Simulation summary

rMS-RPBEl run on Ba2Pt3PdZn4 (space group P-4m2), neutral Zn vacancy (site 2 of 3), 30-atom cell finished: density of states within about 0.4 eV of the Fermi level = 0.311 states/eV per atom
HSE run on PtNiSc2Se7 (space group Imma) finished: calculated band gap = 0.00 eV
GGA-PBEsol run on VTiN (space group P3m1) finished: elastic constant C13 = 109.9 GPa, elastic constant C33 = 457.7 GPa, elastic constant C44 = 95.96 GPa, Poisson's ratio (Hill average) = 0.266, longitudinal speed of sound in a polycrystal = 8.355 km/s, transverse speed of sound in a polycrystal = 4.718 km/s
SCAN0 run on MnK6Te4 (space group P6_3mc) finished: calculated widest gap near the Fermi level = 3.072 eV, calculated gap between filled and empty levels = 3.072 eV, largest spin moment on one atom = 4.531 μB
HSE run on Hf4AuSnN2 (space group P-6m2), (11-20) surface, 4.8 Å film finished: work function = 3.52 eV
GGA-PBEsol run on VHfGe (100) (space group P4/nmm), 11.0 Å thick film finished: density of states within about 0.2 eV of the Fermi level = 0.747 states/eV per atom
GGA-PBEsol run on AlGa2Ru3 (space group Cmmm) finished: density of states within about 0.2 eV of the Fermi level = 0.839 states/eV per atom
HSE run on Zr3TiO8 (space group Pm) finished: onset of strong absorption (10 per μm) = 5.133 eV, reflectance at 589 nm = 11.35 %, refractive index at 589 nm = 2.016, extinction coefficient at 589 nm = 0.000, refractive index at 193 nm = 2.458, extinction coefficient at 193 nm = 0.592
HSE run on Cu2RbCsF6 (space group I422) finished: energy of formation = -2.09 eV per atom
r²SCAN run on Al6CuIr (space group P4/mmm), point defect Al(Ir) (q = 0), 32 atoms per supercell finished: density of states within about 0.4 eV of the Fermi level = 0.350 states/eV per atom
r²SCAN run on Al2GaIn2N5 (space group I-4m2), point defect Ga(Al) (q = 0), 50-atom supercell, elemental reference states finished: defect formation energy = 1.88 eV
SevenNet-l3i5 (machine-learned potential) run on MnTa4Si (space group P4/mcc) (remark: without LO-TO splitting) finished: top optical phonon = 389 cm⁻¹
HSE run on GaAl4N2As3 (space group R3m), (11-20) surface, 3.7 Å film (remark: doubtful: the cells may differ in a second way, such as a distortion that only some of them made, so their differences needn't come from the stated change) finished: calculated band gap = 2.53 eV
HSE run on Ba2Fe2OS2F2 (space group I4/mmm), neutral S vacancy, 36-atom cell, from the pure elements (remark: doubtful: it includes the strain energy of another functional's geometry) finished: defect formation energy = 4.52 eV
GW (G₀W₀@r2SCAN) run on SnPb4S3Se2 (space group Imm2) finished: calculated widest gap near the Fermi level = 0.362 eV, calculated gap between filled and empty levels = 0.362 eV
r2SCAN+rVV10 run on CrMo2TaN2 (space group P4mm), point defect V(Cr) (q = 0), 24-atom supercell, elemental reference states finished: defect formation energy = 1.41 eV
r²SCAN run on Zn3Se2Te (space group P6_3mc) finished: energy of formation = -0.72 eV per atom
r²SCAN run on fluorite-type Sn2Pt (space group Fm-3m), vanadium substitutional on Sn, substitution level 1/16 (remark: doubtful) finished: substitution energy = 0.15 eV
GGA-PBEsol run on Pd3Co4Fe (space group Pm) finished: volume = 12.3 Å³ per atom
GGA-PBEsol run on MnNi3Ga, (110) film, about 8 Å thick (on the ordered crystal's own axes), with Au for the outermost Ni finished: net moment = 0.79 μB per atom
HSE run on Zn3CdS3Te (space group Cm) finished: energy of formation = -0.75 eV per atom
PBEsol+D3(BJ) run on Ca2NBr (space group R-3m), point defect V(Ca) (q = 0), 28 atoms per supercell finished: net spin moment of the cell = 2 μB, largest spin moment on one atom = 0.479 μB
r2SCAN+SOC run on NbFr2Br6 (space group Fm-3m) finished: density of states within about 0.2 eV of the Fermi level = 1.215 states/eV per atom
PET-MAD-S 1.6 (machine-learned potential) run on Ag4Al3 (space group R3) finished: energy of formation = -0.02 eV per atom